Calculated properties

| Compound | Space group | Case | Theory | Remark | Result |
|---|---|---|---|---|---|
| Sn3C2Ge | P3m1 | -1.2% biaxial strain in the (0001) plane | DFT (PBEsol) | - | lattice constant a 3.704 Å; lattice constant c 19.34 Å; density 6.542 g/cm³; mean distance to the nearest neighbour 2.254 Å; shortest distance from C to its first shell of neighbours 2.184 Å; longest distance from C to its first shell of neighbours 2.240 Å |
| Zn2SSe | P-4m2, #115 | (001) biaxial strain, ε = +1% | Stillinger-Weber (force field) | - | lowest optical phonon at the zone centre (negative if imaginary) 138.6 cm⁻¹ |
| Ga-I | - | (001) biaxial strain, ε = -1.5% | DFT (PBEsol) | - | density of states within about 0.2 eV of the Fermi level 0.197 states/eV per atom; energy relative to the unstrained cell 3.291 meV/atom; mean in-plane stress, positive in tension -1.884 GPa |
| Mo2SSe3 | - | sheet | LAK | doubtful | electron affinity 3.66 eV |